First-principles data

Q: What does r2SCAN+rVV10 give for the ligand transfer F* + Al(C2H5)3 → C2H5* + AlF(C2H5)2, which hands C2H5 to a top In atom (originally bonded to 6 F) on (011̄2) InF₃ (periodic surface cell, 1.17 nm² in area) (remark: not checked against measurements)?
A: The energy of the most strongly bound state found relative to the separated reactants is -3.31 eV and the ΔE_reaction, most strongly bound state found to noninteracting products is 2.74 eV.